compound & symmetry & system & theory & formation energy [eV/atom] \\
\hline
CrHfO5 & I212121 & - & r2SCAN+rVV10 & -2.47 \\
HgFr$_{2}$O$_{2}$ & I4/mmm & - & r2SCAN & -1.08 \\
Mo5NiP2 & C2 & - & r2SCAN+rVV10 & -0.36 \\
Si$_{5}$O$_{6}$ & P$\bar{4}$m2 & - & r2SCAN+U & -2.35 \\
Co$_{3}$ZnS$_{8}$ & P6$_{3}$/mmc & - & r2SCAN & -0.35 \\
InCoF$_{7}$ & C222$_{1}$ & - & r2SCAN+U+rVV10 & -2.16 \\
Ce$_{2}$SrSe$_{4}$ & I$\bar{4}$2d & - & r2SCAN & -2.28 \\
WV$_{2}$O$_{7}$ & P$\bar{1}$ & - & r2SCAN+U+rVV10 & -2.34 \\
Al$_{3}$YTe$_{6}$ & P2$_{1}$/c & no spin & r2SCAN+rVV10 & -0.81 \\
TaMg$_{4}$N$_{4}$ & P$\bar{1}$ & - & r2SCAN & -1.06 \\
TiIrF5 & Cmmm & - & r2SCAN+U+rVV10 & -2.72 \\
LaScB$_{6}$H$_{24}$ & P$\bar{3}$1c & - & r2SCANh & -0.31 \\
Ru$_{4}$Nb$_{5}$B & I4/mmm & - & r2SCAN & -0.31 \\
Bi$_{3}$MnCa$_{6}$N$_{2}$ & I4/mmm & - & r2SCAN+rVV10 & -1.07 \\
Ni$_{5}$TiGe & I4mm & - & r2SCAN & -0.36 \\
Cu$_{9}$Ge$_{7}$Mo$_{4}$Te$_{20}$ & P$\bar{1}$ & no spin & r2SCAN+rVV10 & -0.10 \\
GaIrOsMn$_{5}$ & Pmm2 & - & r2SCAN & -0.29 \\
PdFe$_{2}$Mn & P4mm & - & r2SCAN & -0.14 \\
Sr$_{5}$GeAs$_{2}$ & P2$_{1}$/c & - & r2SCAN & -1.05 \\
Al$_{5}$Ag$_{2}$Li$_{3}$S$_{10}$ & Pna2$_{1}$ & - & r2SCANh & -1.28 \\
AuCrGeTe5 & Pm & - & r2SCAN+rVV10 & -0.18 \\
IrAl$_{2}$O$_{6}$ & P321 & - & r2SCAN & -2.09 \\
Ag$_{6}$VBa & P4/nmm & - & r2SCAN & 0.07 \\
AlZnGeN$_{3}$ & P2$_{1}$ & - & r2SCAN & -0.77 \\